First-principles data

vdW-DF-cx predicts that trigonal TiNbB (P3m1) has a density of states within about 0.2 eV of the Fermi energy of 0.727 states/eV per atom and a Fermi-surface average of v_F of 2.735 10⁵ m/s.

PBEsol+SOC predicts that trigonal Ti3CN2 (P-3m1) has a density of states within about 0.2 eV of the Fermi energy of 0.373 states/eV per atom.

PBEsol predicts that hexagonal NbC (P-6m2) has a density of states within about 0.2 eV of the Fermi energy of 0.801 states/eV per atom, a Fermi-surface average of v_F of 3.741 10⁵ m/s, a ħω_p (directional average) of 5.493 eV, a Drude plasma frequency for light polarized in the basal plane of 5.629 eV, a ħω_p,c of 5.211 eV and an orientationally averaged ρλ figure of merit of 6.993 10⁻¹⁶ Ω m².

rev-vdW-DF2 predicts that MAX-phase Nb2GaC has a density of states within about 0.2 eV of the Fermi energy of 0.429 states/eV per atom.